| formula | symmetry | functional | remark | result |
|---|---|---|---|---|
| O6 Pb1 Sr1 Zr2 | Pmm2, no. 25 | HSE06@PBE | doubtful: the step to a band edge, which was taken from another method's bands, may not hold here | theoretical band gap 4.73 eV |
| Mg1 Sc7 | P-6m2, no. 187 | DFT-LDA | - | density of electronic states g(E) within roughly 0.2 eV on either side of the Fermi level 1.893 states/eV per atom |